- diffusion of the interstitial H along the Σ7 (321)[-111] symmetric tilt grain boundary in diamond-cubic Si, charge 0: DD-PBE0 (remark: not checked against measurements) segregation energy ΔE_seg measured from the same defect in the bulk Si lattice (negative = attractive) -0.96 eV